First-principles data

Crystal & Case & Theory & d(Cu–N_ligand) [Å] & Distance from Cu to the nearest coordinated water oxygen [Å] & d_max(Cu–OH2) [Å] \\
\hline
Cu(NCS)(H2O)5⁺ (aq) & octahedral, doublet, ligand bound by 1 N; ligand, in any protonation state: thiocyanate & B3LYP-D4/C-PCM with no outer waters & 1.919 & 2.013 & 2.349 \\